First-principles data

crystal	system	theory	remark	breaking C-O bond distance at the TS [Å]	transition-state imaginary-mode wavenumber with immobile slab atoms, sign dropped [1/cm]	transition-state net Bader charge of the adsorbate [e]	ZPE correction to Ea,fwd [eV]
CCCHCHCO* dissociation to CCHCHCC* + O* at the (100) surface of rhodium	-	rev-vdW-DF2	-	2.09	344	-1.28	-0.05
splitting of chemisorbed CH2C(O)CHC into adsorbed CH2CCHC and an oxygen adatom on Al-terminated Ni2Al3(10-11)	-	rev-vdW-DF2	-	2.03	407	-4.44	-0.11
reaction HCHO* → CH2* + O* on Ru(0001) precovered with 2.9 TMM per nm²	1.02 nm² cell, tmm: trimethylenemethane	rev-vdW-DF2	-	1.84	583	-0.93	-0.05
the reaction CC(O)CHC(C)O* → CCCHC(C)O* + O* on Al/Cu-terminated η2-CuAl(001) (axes b < c < a)	-	rev-vdW-DF2	the surface itself rearranges	1.90	373	-4.80	-0.06
COH* dissociation into OH* and C* on Si-terminated ZrSi2(021), cell axes c < a < b	-	rev-vdW-DF2	-	1.74	286	-2.21	-0.02